{"compound": "orthorhombic palladium(IV) fluoride", "space_group": "Fdd2", "system": "+1.6% biaxial strain parallel to (001)", "method": "HISS", "theoretical smallest direct gap [eV]": 3.949}
{"compound": "rhombohedral CdGaAsS", "space_group": "R3m", "method": "DFT (PBEsol)", "volume [Å³ per atom]": 24}
{"compound": "Li2SnO3", "space_group": "Cmmm", "system": "+2.4% uniaxial strain along [100]", "method": "DFT (LDA)", "remark": "without LO-TO splitting", "highest zone-center phonon [cm⁻¹]": 632}
{"compound": "NaCaAt3", "space_group": "P63/mmc", "system": "at 3 GPa", "method": "DFT (r2SCAN)", "volume [Å³ per atom]": 41}
{"compound": "Pd3AgCu2", "space_group": "P4/mmm", "method": "r²SCAN+SOC", "density of states within about 0.2 eV of the Fermi level [states/eV per atom]": 0.754}
{"compound": "rhombohedral GaAl6As7", "space_group": "R3m", "method": "PET-OMat-S (machine-learned potential)", "elastic constant C44 [GPa]": 35.21, "Poisson's ratio (Hill average)": 0.250, "Vickers hardness (empirical estimate) [GPa]": 5.972, "longitudinal speed of sound in a polycrystal [km/s]": 5.583, "transverse speed of sound in a polycrystal [km/s]": 3.225, "elastic Debye temperature [K]": 371.7}
{"compound": "monoclinic Co3Ag2Al", "space_group": "C2/m", "method": "DFT (r2SCAN)", "magnetic moment [μB per atom]": 0.9}
{"compound": "tetragonal ZnBe4SSe4", "space_group": "I-4m2", "method": "EV93", "theoretical band gap [eV]": 2.9}
{"compound": "tetragonal Ba3Sc2S6", "space_group": "I4/mmm", "system": "in the unit cell of Ba3Lu2S6", "method": "DFT (PBEsol)", "remark": "doubtful", "mean electronic relative permittivity": 5.815, "long-wavelength refractive index (mean over directions)": 2.411}
{"compound": "CdZnTe2", "space_group": "I-42d", "method": "MACE-MPA-0 (machine-learned potential)", "formation energy [eV per atom]": -0.5}
{"compound": "rhombohedral KInO2", "space_group": "R-3m", "method": "DFT (PBEsol)", "static dielectric constant": 11}
{"compound": "rhombohedral ordered ZrPtGe0.5Si0.5", "space_group": "R3m", "method": "DFT (r2SCAN)", "formation energy [eV per atom]": -1.1}
{"compound": "orthorhombic Ag2MnZrSe4", "space_group": "Fmm2", "method": "HISS", "largest spin moment on one atom [μB]": 4.610}
{"compound": "tetragonal Cu2CoBr4", "space_group": "I-42m", "method": "DFT (r2SCAN)", "volume [Å³ per atom]": 25}
{"compound": "tetragonal Ag5Al", "space_group": "P4/mmm", "system": "P = 1.5 GPa", "method": "hybrid DFT (HSE06)", "density of states within about 0.2 eV of the Fermi level [states/eV per atom]": 0.243}
{"compound": "cubic ordered Cd0.25Hg0.75Se", "space_group": "Pm-3m", "method": "DFT (r2SCAN)", "density [g/cm³]": 9.107, "mean distance to the nearest neighbour [Å]": 2.863, "lattice constant a [Å]": 5.727, "mean distance from Cd to its 6 nearest neighbours [Å]": 2.863, "mean distance from Hg to its 6 nearest neighbours [Å]": 2.863}